At the PBEsol level, a neutral v_Sr center in tetragonal SrNiSnGe₂ in I4mm, No. 107 (25-atom simulation cell) shows a near-Fermi-level density of states (DOS, window half-width ≈ 0.4 eV) of 0.393 states/eV per atom. At the PET-MAD-S 1.6 (machine-learned potential) level, tetragonal LuSc₃Nb₄Si₄ in I4mm, No. 107 shows a volume per atom of 19 Å3/atom.